Simulation summary

magnesium-doped ZrO$_2$ in the polar Pca2_1 phase, Mg on 3.12% of cation sites with compensating V_O on 1.56% of O sites, (111) thin film under +2% biaxial strain, one quasirandom Zr$_{31}$MgO$_{63}$ supercell
functional: PBEsol
remark: not checked against measurements
mean static permittivity (at fixed strain): 29.4
static permittivity normal to the film (at fixed strain): 28.8
mean optical permittivity: 5.42
static permittivity along the long axis a (at fixed strain): 23.5
static permittivity along b (at fixed strain): 32.0
static permittivity along the polar axis c (at fixed strain): 32.7

polar orthorhombic (Pca21) Hf$_{0.5}$Zr$_{0.5}$O$_2$ with N on 6.25% of the anion sites and compensating vacancies on 3.12% of the O sites, cell and ions relaxed to zero stress, single Hf$_{16}$Zr$_{16}$O$_{58}$N$_4$ SQS cell
functional: r2SCAN+rVV10
mean static permittivity (at fixed strain): 28.0
static permittivity along the long axis a (at fixed strain): 21.3
static permittivity along b (at fixed strain): 27.1
static permittivity along the polar axis c (at fixed strain): 35.6

Ti-doped t-ZrO$_2$ (P42/nmc, 12.5% Ti on cation sites), Zr$_{28}$Ti$_4$O$_{64}$ SQS supercell, one configuration, matched to the polar phase's (111) plane at -2% biaxial strain, own lowest-energy orientation
functional: r2SCAN
remark: the same calculation in r2SCAN+rVV10 missed its lab check; the tetragonal cell is distorted, and is tetragonal only on average
mean static permittivity (at fixed strain): 49.8
static permittivity normal to the film (at fixed strain, with its fourfold axis at about 55° to the film's normal): 57.6
lowest principal static permittivity (at fixed strain): 19.9
middle principal static permittivity (at fixed strain): 52.3
highest principal static permittivity (at fixed strain): 77.2

tetragonal (P42/nmc) HfO2 with Y on 12.5% of the cation sites and compensating vacancies on 3.12% of the O sites, stress-free, one quasi-random Hf28Y4O62 cell
functional: r2SCAN
remark: the same calculation in r2SCAN+rVV10 missed its lab check; the tetragonal cell is distorted, and is tetragonal only on average; the cell is held, and may deform if free
mean static permittivity (at fixed strain): 34.0
lowest principal static permittivity (at fixed strain): 30.6
middle principal static permittivity (at fixed strain): 33.1
highest principal static permittivity (at fixed strain): 38.3

monoclinic (P21/c) Hf0.5Zr0.5O2 with Al on 6.25% of the cation sites, Gd on 6.25% of the cation sites and compensating vacancies on 3.12% of the O sites, stress-free, one quasi-random Hf14Zr14Al2Gd2O62 cell
functional: LDA
remark: a more distorted form of the stress-free monoclinic phase is lower
mean static permittivity (at fixed strain): 18.8
lowest principal static permittivity (at fixed strain): 16.1
middle principal static permittivity (at fixed strain): 18.8
highest principal static permittivity (at fixed strain): 21.6

yttrium-doped Hf$_{0.5}$Zr$_{0.5}$O$_2$ in the polar Pca2_1 phase, Y on 12.5% of cation sites with compensating V_O on 3.12% of O sites, (001) thin film under +2% biaxial strain, one quasirandom Hf$_{14}$Zr$_{14}$Y$_4$O$_{62}$ supercell
functional: LDA
remark: not checked against measurements
mean static permittivity (at fixed strain): 25.6
static permittivity normal to the film (at fixed strain): 28.2
mean optical permittivity: 5.13
static permittivity along the long axis a (at fixed strain): 21.6
static permittivity along b (at fixed strain): 26.9
static permittivity along the polar axis c (at fixed strain): 28.2

polar orthorhombic ZrO$_2$ (space group Pca2_1) with 6.25% of the cations replaced by Nb and 3.12% of the anions replaced by N, cell and ions relaxed to zero stress, single Zr$_{30}$Nb$_2$O$_{62}$N$_2$ SQS cell
functional: HSE06
mean static permittivity (at fixed strain): 26.3
static permittivity along the long axis a (at fixed strain): 21.1
static permittivity along b (at fixed strain): 28.3
static permittivity along the polar axis c (at fixed strain): 29.4

polar orthorhombic (Pca21) HfO$_2$ with Sn on 6.25% of the cation sites, (111) thin film under +2% biaxial strain, one quasirandom Hf$_{30}$Sn$_2$O$_{64}$ supercell
functional: PBEsol
remark: not checked against measurements
mean static permittivity (at fixed strain): 24.7
static permittivity normal to the film (at fixed strain): 22.6
mean optical permittivity: 5.12
static permittivity along the long axis a (at fixed strain): 20.4
static permittivity along b (at fixed strain): 27.2
static permittivity along the polar axis c (at fixed strain): 26.5

tetragonal (P42/nmc) HfO2 with Ba on 3.12% of the cation sites and compensating vacancies on 1.56% of the O sites, clamped to the polar phase's (001) plane at -2% biaxial strain, in its own lowest orientation, one quasi-random Hf31BaO63 cell
functional: r2SCAN+rVV10
remark: this method missed its lab check; the tetragonal cell is distorted, and is tetragonal only on average
mean static permittivity (at fixed strain): 28.8
static permittivity normal to the film (at fixed strain, with its fourfold axis in the film's plane): 27.0
lowest principal static permittivity (at fixed strain): 24.9
middle principal static permittivity (at fixed strain): 26.5
highest principal static permittivity (at fixed strain): 35.0

polar orthorhombic (Pca21) Hf$_{0.5}$Zr$_{0.5}$O$_2$ with Ge on 6.25% of the cation sites, cell and ions relaxed to zero stress, single Hf$_{15}$Zr$_{15}$Ge$_2$O$_{64}$ SQS cell
functional: r2SCAN+rVV10
mean static permittivity (at fixed strain): 24.4
static permittivity along the long axis a (at fixed strain): 19.5
static permittivity along b (at fixed strain): 26.9
static permittivity along the polar axis c (at fixed strain): 26.7

monoclinic (P21/c) HfO$_2$:Ce, 6.25% cation substitution, dopants in successive adjacent cation planes perpendicular to the polar phase's c direction, variable-cell relaxation to zero stress, Hf$_{30}$Ce$_2$O$_{64}$ supercell
functional: r2SCAN+rVV10
mean static permittivity (at fixed strain): 18.2
lowest principal static permittivity (at fixed strain): 15.1
middle principal static permittivity (at fixed strain): 18.9
highest principal static permittivity (at fixed strain): 20.6

(La, Ta) co-doped monoclinic ZrO$_2$ (P21/c) with 6.25% La and 6.25% Ta on the cation sites, cell and ions relaxed to zero stress, single Zr$_{28}$La$_2$Ta$_2$O$_{64}$ SQS cell
functional: HSE06
mean static permittivity (at fixed strain): 21.0
lowest principal static permittivity (at fixed strain): 17.3
middle principal static permittivity (at fixed strain): 21.8
highest principal static permittivity (at fixed strain): 23.9

perovskite-phase SrSnO$_3$, coherent (001) layer, biaxial misfit strain u$_m$ = 0%, single Pnma domain, pseudo-cubic axes ordered a ≤ b, strain-clamped response at 0 K
functional: PBEsol
remark: not checked against measurements
mean static permittivity: 17.2
static permittivity normal to the film: 16.7
static permittivity along a: 16.6
static permittivity along b: 18.2
static permittivity along c: 16.7

oxygen-deficient Sc-doped rutile TiO$_2$ (2 Ti-site Sc and 1 O vacancy in 8 f.u.), Imm2 configuration, lowest in energy of those found, (001) film with biaxial strain η = -2%, axes in the ideal rutile setting, b ≥ a, single domain at T = 0 K and constant strain
functional: LDA
remark: the same calculation in r2SCAN+rVV10 missed its lab check; undoped rutile TiO2 comes out much too soft
mean static permittivity: 37.6
static permittivity normal to the film: 41.2
static permittivity along a: 35.8
static permittivity along b: 35.8
static permittivity along c: 41.2

polar orthorhombic (Pca21) ZrO$_2$ with Sn on 18.8% of the cation sites, cell and ions relaxed to zero stress, single Zr$_{26}$Sn$_6$O$_{64}$ SQS cell
functional: r2SCAN+rVV10
mean static permittivity (at fixed strain): 25.0
static permittivity along the long axis a (at fixed strain): 19.5
static permittivity along b (at fixed strain): 25.9
static permittivity along the polar axis c (at fixed strain): 29.5

rutile-phase TiO$_2$ with 1 substitutional Hf on the Ti sublattice per 8-formula-unit supercell, (110) film clamped to the lattice of RuO2, space group P1, the ideal rutile cell's axes a ≤ b, single domain at 0 K and fixed strain
functional: PBEsol
remark: the same calculation in r2SCAN+rVV10 missed its lab check; functionals disagree on how polar it is; for one orientation of the dopants; the cell is polar, so this may be a frozen ferroelectric's response; undoped rutile TiO2 comes out much too soft
mean static permittivity: 311
static permittivity normal to the film: 186
static permittivity along a: 217
static permittivity along b: 256
static permittivity along c: 460

tetragonal (P42/nmc) phase of ZrO$_2$ doped with Mg on 6.25% of cation sites, with 3.12% of the O sites vacant for charge compensation, Zr$_{30}$Mg$_2$O$_{62}$ SQS supercell, one configuration, matched to the polar phase's (111) plane at -2% biaxial strain, own lowest-energy orientation
functional: r2SCAN+rVV10
remark: this method missed its lab check
mean static permittivity (at fixed strain): 34.7
static permittivity normal to the film (at fixed strain, with its fourfold axis at about 55° to the film's normal): 37.5
lowest principal static permittivity (at fixed strain): 20.1
middle principal static permittivity (at fixed strain): 39.1
highest principal static permittivity (at fixed strain): 45.0

P21/c Hf$_{0.5}$Zr$_{0.5}$O$_2$ co-doped with 6.25% Al and 3.12% Ce on the cation sublattice, charge-compensated by vacancies on 1.56% of O sites, cell and ions relaxed to zero stress, single Zr$_{15}$Hf$_{14}$Al$_2$CeO$_{63}$ SQS cell
functional: LDA
mean static permittivity (at fixed strain): 19.1
lowest principal static permittivity (at fixed strain): 16.3
middle principal static permittivity (at fixed strain): 20.2
highest principal static permittivity (at fixed strain): 20.9

Ce-doped t-ZrO$_2$ (P42/nmc, 12.5% Ce on cation sites), Zr$_{28}$Ce$_4$O$_{64}$ SQS supercell, one configuration, matched to the polar phase's (001) plane at +2% biaxial strain, own lowest-energy orientation
functional: r2SCAN+rVV10
remark: this method missed its lab check; the tetragonal cell is distorted, and is tetragonal only on average
mean static permittivity (at fixed strain): 21.0
static permittivity normal to the film (at fixed strain, with its fourfold axis in the film's plane): 22.6
lowest principal static permittivity (at fixed strain): 16.8
middle principal static permittivity (at fixed strain): 23.0
highest principal static permittivity (at fixed strain): 23.4

Sn-doped m-HfO$_2$ (P21/c), 18.8 cat% Sn, cell and ions relaxed to zero stress, single Hf$_{26}$Sn$_6$O$_{64}$ SQS cell
functional: HSE06
mean static permittivity (at fixed strain): 17.8
lowest principal static permittivity (at fixed strain): 14.2
middle principal static permittivity (at fixed strain): 18.1
highest principal static permittivity (at fixed strain): 21.0

aluminum-doped Hf$_{0.5}$Zr$_{0.5}$O$_2$ in the polar Pca2_1 phase, Al on 6.25% of cation sites with compensating V_O on 1.56% of O sites, (001) thin film under 0% biaxial strain, one quasirandom Hf$_{15}$Zr$_{15}$Al$_2$O$_{63}$ supercell
functional: r2SCAN
remark: not checked against measurements
mean static permittivity (at fixed strain): 25.8
static permittivity normal to the film (at fixed strain): 30.1
mean optical permittivity: 4.76
static permittivity along the long axis a (at fixed strain): 20.5
static permittivity along b (at fixed strain): 26.9
static permittivity along the polar axis c (at fixed strain): 30.1

P21/c Hf$_{0.5}$Zr$_{0.5}$O$_2$ co-doped with 6.25% Gd and 6.25% Sc on the cation sublattice, charge-compensated by vacancies on 3.12% of O sites, cell and ions relaxed to zero stress, single Hf$_{14}$Zr$_{14}$Gd$_2$Sc$_2$O$_{62}$ SQS cell
functional: PBEsol
mean static permittivity (at fixed strain): 18.9
lowest principal static permittivity (at fixed strain): 16.1
middle principal static permittivity (at fixed strain): 19.4
highest principal static permittivity (at fixed strain): 21.3

C-doped t-HfO$_2$ (P42/nmc, 3.12% C on cation sites), cell and ions relaxed to zero stress, single Hf$_{31}$CO$_{64}$ SQS cell
functional: PBEsol
remark: the same calculation in r2SCAN+rVV10 missed its lab check; the tetragonal cell is distorted, and is tetragonal only on average
mean static permittivity (at fixed strain): 29.7
lowest principal static permittivity (at fixed strain): 20.2
middle principal static permittivity (at fixed strain): 31.9
highest principal static permittivity (at fixed strain): 37.0

perovskite SrTiO3 with 1 Ba for Sr in 4 formula units, (001) film clamped to the lattice of SrVO3, space group Cmm2, pseudocubic axes a ≤ b, single domain at 0 K and fixed strain
functional: r2SCAN+rVV10 with PBEsol's Born charges and ε∞
remark: this method missed its lab check; for one orientation of the dopants; the cell is polar, so this may be a frozen ferroelectric's response; omits the quantum motion that keeps real SrTiO3 non-polar
mean static permittivity: 63.7
static permittivity normal to the film: 38.0
static permittivity along a: 70.5
static permittivity along b: 82.6
static permittivity along c: 38.0